When Sc3GeN2 [P6_3/mmc] is calculated with DFT-HSE06, the ΔE_f is -1.62 eV atom⁻¹.

When Al3Se4 [R-3m] is calculated with r²SCAN+rVV10, the ΔE_f is -0.83 eV atom⁻¹.

When Cu27Se20 [P-4] is calculated with r²SCAN+rVV10, the ΔE_f is -0.17 eV atom⁻¹.

We ran DFT-r2SCAN on In2CuCa [Cmcm] and found that its ΔE_f is -0.41 eV atom⁻¹.

When La5CaS8 [I-4] is calculated with DFT-r2SCAN, the ΔE_f is -2.48 eV atom⁻¹.

When RuTa2 [I4/mmm] is calculated with DFT-r2SCAN, the ΔE_f is -0.34 eV atom⁻¹.

When Sr3Ga2As4 [C2/c] is calculated with DFT-HSE06, the ΔE_f is -0.99 eV atom⁻¹.

When GaInCdO4 [Cmcm] is calculated with DFT-r2SCAN, the ΔE_f is -1.73 eV atom⁻¹.

When ordered Cd0.2Zn0.8Se0.8S0.2 [Imm2] is calculated with DFT-r2SCAN, the ΔE_f is -0.85 eV atom⁻¹.

When La2MgSnO6 [R-3] is calculated with DFT-HSE06, the ΔE_f is -2.87 eV atom⁻¹.

When BiAsSe3 [R3m] is calculated with HSE06+D3, the ΔE_f is -0.22 eV atom⁻¹.

We ran HSE06+D3 on ordered W0.125Mo0.875F6 [Im-3m] and found that its ΔE_f is -2.48 eV atom⁻¹.

When W15FeB16 [C2] is calculated with DFT-r2SCAN, the ΔE_f is -0.35 eV atom⁻¹.

When La4Te2Cl3 [P-3m1] is calculated with r²SCAN+rVV10, the ΔE_f is -2.03 eV atom⁻¹.

When Ba3Y2WO9 [Immm] is calculated with DFT-r2SCAN, the ΔE_f is -3.25 eV atom⁻¹.

We ran r²SCAN+rVV10 on FeBi16Ge16Te47 [P1] and found that its ΔE_f is -0.15 eV atom⁻¹.

When calcium ferrite-type Sc2SrO4 is calculated with DFT-r2SCAN, the ΔE_f is -3.65 eV atom⁻¹.

When PtIr2 [P-3m1] is calculated with DFT-r2SCAN, the ΔE_f is 0.05 eV atom⁻¹.

We ran r²SCAN+rVV10 on SnInSc [Cmcm] and found that its ΔE_f is -0.51 eV atom⁻¹.

When GaNb(PO4)2(SO4) [Cc] is calculated with DFT-r2SCAN, the ΔE_f is -2.22 eV atom⁻¹.

When Y2Se3O12 [Pbcn] is calculated with DFT-r2SCAN, the ΔE_f is -1.72 eV atom⁻¹.

We ran r²SCAN+rVV10 on In9Ir4Sc11 [Cmmm] and found that its ΔE_f is -0.76 eV atom⁻¹.

When MoMg7Pr24 [P4/mmm] is calculated with DFT-r2SCAN, the ΔE_f is 0.04 eV atom⁻¹.

When WRb2Se4 [Pnma] is calculated with r²SCAN+rVV10, the ΔE_f is -0.98 eV atom⁻¹.